According to HISS, the (100) surface of Ba2CrO3F (P4/nmm) (3.9 Å film) has an electron affinity of 1.04 eV. According to vdW-DF, the (110) surface of RbScO2 (I-42d) (10.5 Å film) has an electron affinity of 1.33 eV. According to DFT (PBEsol), the SnPbSSe(112̄0) surface (No. 160) (8.4 Å slab) (remark: doubtful: the cells may differ in a second way, such as a distortion that only some of them made, so their differences needn't come from the stated change) has an electron affinity of 3.61 eV. According to hybrid DFT (HSE06), the (100) facet of CaAg₂SnS₄ (calcium silver tin sulfide) (No. 121) (6.1 Å slab) has an electron affinity of 3.56 eV.